Within PET-OMAD-S (machine-learned potential), hexagonal Sc4ZnC2Pb (space group #187) is found to have an E_form of -0.5 eV/atom.

Within r²SCAN+D3(BJ), C12H24N2Se2 (space group P-1) is found to have an E_form of -0.2 eV/atom.

Within DFT-PBEsol, monoclinic BaHg4Sb2 (space group #12) is found to have an E_form of -0.3 eV/atom.

Within r²SCAN+rVV10, rhombohedral Ag3InSnBi (space group #146) (remark: doubtful: it includes the strain energy of another functional's geometry) is found to have an E_form of 0.1 eV/atom.